Computed values

amorphous HfO2 film surface with an areal OH density of 6.7/nm², full inhibitor layer of benzenethiol (bound by PhSH + OH* → C6H5S* + H2O), 4.2 molecules per nm² in a 1.19 nm² surface cell; r2SCAN+rVV10 (remark: one patch of a glass that a learned potential made; the full layer is unfavourable at 200 °C and 100 Pa); mean interatomic distance of the S-Hf bonds to the surface 2.68 Å; Bader charge of the largest adsorbed moiety of a molecule, averaged over the molecules -0.61 e; Δμ per cell vs. the uninhibited surface (positive for positive end outward) -0.32 e Å
gas-phase dissociation MgH(OiPr) → MgH + OiPr; B2GP-PLYP-D3(BJ)//ωB97X-D3(BJ) (remark: not checked against measurements); ΔE_diss(0 K) 4.26 eV
gaseous LiMe, name: methyllithium; r2SCAN-D4//ωB97X-D3(BJ) (remark: not checked against measurements); vertical IP 7.28 eV; adiabatic ionization energy 6.60 eV; VEA 0.34 eV
H at the Σ13 (320)[001] STGB in fcc Cu, 1 solute atom per 0.69 nm²; r2SCAN (remark: not checked against measurements); free-surface segregation energy of an interstitial solute in bulk copper (Cu), solute at its post-cleavage position without relocation (negative if favourable) -0.61 eV